AlIn₂Sc₄N₇ in No. 160 by PET-OMat-S (machine-learned potential) => lowest zone-centre optic mode frequency (negative when imaginary) 67.48 cm-1
Sr2RuSnO6 in Fm-3m by MACE-MPA-0 (machine-learned potential) => lowest zone-centre optic mode frequency (negative when imaginary) -174.3 cm-1
AgLiClBr in No. 123, ε_biax = -1.2% in the (100) plane by MACE-MPA-0 (machine-learned potential) => lowest zone-centre optic mode frequency (negative when imaginary) -149.9 cm-1
ordered Sc₀.₇₅Al₀.₂₅N in No. 139, ε_biax = -0.5% in the (001) plane by PET-MAD-S 1.6 (machine-learned potential) => lowest zone-centre optic mode frequency (negative when imaginary) 110.1 cm-1
GeBi₂Te₄, isolated sheet by MACE-MPA-0 (machine-learned potential) => lowest zone-centre optic mode frequency (negative when imaginary) 25.50 cm-1
Ga₇BP₈ in No. 6, lattice parameters set to Ga₇BAs₈ values by r2SCAN meta-GGA => lowest zone-centre optic mode frequency (negative when imaginary) 91.38 cm-1
InBAl2As4 in Pm by PET-OMat-S+D3(BJ) (machine-learned potential) => lowest zone-centre optic mode frequency (negative when imaginary) 58.54 cm-1
InScO₃ in No. 161 by DFT (PBEsol) => lowest zone-centre optic mode frequency (negative when imaginary) 140.8 cm-1, average high-frequency dielectric constant 4.800
RbAgI2 in P-3m1, at 3 GPa by DFT (PBEsol) => lowest zone-centre optic mode frequency (negative when imaginary) 64.62 cm-1
Pb₃Y in No. 221, external pressure of 10 GPa by PET-OMAD-S (machine-learned potential) => lowest zone-centre optic mode frequency (negative when imaginary) 90.49 cm-1
rhombohedral bismuth in No. 166, ε_biax = +0.75% in the (0001) plane by DFT (PBEsol) => lowest zone-centre optic mode frequency (negative when imaginary) 62.49 cm-1
VTa₂N₃ in No. 174 by PET-OMat-S (machine-learned potential) => lowest zone-centre optic mode frequency (negative when imaginary) 150.4 cm-1
ordered AlAs₀.₅Sb₀.₅ in No. 160, ε_biax = +2% in the (112̄0) plane by rVV10 => lowest zone-centre optic mode frequency (negative when imaginary) 60.54 cm-1
Si2GeSn in P-4m2, +0.5% biaxial strain in the (110) plane by r2SCAN meta-GGA => lowest zone-centre optic mode frequency (negative when imaginary) 86.80 cm-1
Mo₂NbTaP₄ in No. 38 by MACE-MPA-0 (machine-learned potential) => lowest zone-centre optic mode frequency (negative when imaginary) 100.6 cm-1
γ-indium monoselenide, uniaxial strain ε = +2.25% along [112̄0] by PBE+D3(BJ) => lowest zone-centre optic mode frequency (negative when imaginary) 37.78 cm-1
Ni₄Co₂FeMn in No. 25 by MACE-MPA-0 (machine-learned potential) => lowest zone-centre optic mode frequency (negative when imaginary) 138.6 cm-1
cubic barium titanate in No. 221, under biaxial strain of +2% in the (001) plane, other dimensions fixed by DFT (PBE) => lowest zone-centre optic mode frequency (negative when imaginary) -320.1 cm-1
Ir₄GdMg in No. 216 by PET-OMat-S (machine-learned potential) => lowest zone-centre optic mode frequency (negative when imaginary) 27.96 cm-1
wurtzite ZnS in P63mc, +2.4% uniaxial strain along [11-20], other dimensions held by PET-OMAD-S (machine-learned potential) => lowest zone-centre optic mode frequency (negative when imaginary) 71.99 cm-1
zirconium nitride (ZrN) in No. 194, under biaxial strain of +3% in the (0001) plane, other dimensions fixed by DFT-LDA => lowest zone-centre optic mode frequency (negative when imaginary) 164.3 cm-1
ZnCdSSe in No. 156, external pressure of 1 GPa by PET-OMAD-S (machine-learned potential) => lowest zone-centre optic mode frequency (negative when imaginary) 32.89 cm-1
silver sulfide (Ag₂S) in No. 225 by PBEsol+D3(BJ) (remark: doubtful) => lowest zone-centre optic mode frequency (negative when imaginary) 109.0 cm-1
calcium chloride (CaCl₂) in No. 166, lattice parameters set to CdCl₂ values by PBE+D3(BJ) => lowest zone-centre optic mode frequency (negative when imaginary) 169.7 cm-1, average high-frequency dielectric constant 2.949, direction-averaged n(0) 1.717, linear birefringence (e-ray index minus o-ray index) -0.056 [measured: unstrained CaCl2 (hydrophilite, Pnnm): refractive index = 1.605 (at 589 nm)]
cadmoselite (cadmium selenide), shear strain of +2.25% between the [112̄0] and [11̄00] directions by DFT (PBE) => lowest zone-centre optic mode frequency (negative when imaginary) 33.79 cm-1
ScGaCu₂O₄ in No. 164 by DFT (PBEsol) => lowest zone-centre optic mode frequency (negative when imaginary) 42.97 cm-1, average high-frequency dielectric constant 6.064
TiPbSr₂O₆ in No. 87 by SevenNet-0 (machine-learned potential) => lowest zone-centre optic mode frequency (negative when imaginary) -77.66 cm-1
Li₄CSe₆O in No. 157 by MACE-MPA-0 (machine-learned potential) (remark: doubtful: it relaxed to a cell whose proportions differ from the given one's by over 8%) => lowest zone-centre optic mode frequency (negative when imaginary) -143.5 cm-1
In5PAs4 in I-4, -2% biaxial strain in the (001) plane by SevenNet-0 (machine-learned potential) => lowest zone-centre optic mode frequency (negative when imaginary) 58.46 cm-1
BaSrZr2O6 in Amm2 by DFT (PBEsol) => lowest zone-centre optic mode frequency (negative when imaginary) -29.95 cm-1
PdSeS in No. 29, ε_biax = +1.5% in the (001) plane by rVV10 => lowest zone-centre optic mode frequency (negative when imaginary) 24.15 cm-1
alpha-quartz silica, ε_biax = -2.4% in the (0001) plane by DFT (PBE) => lowest zone-centre optic mode frequency (negative when imaginary) 126.4 cm-1, average high-frequency dielectric constant 2.476 [measured: unstrained SiO2 (α-quartz, P3121): electronic permittivity = 2.4]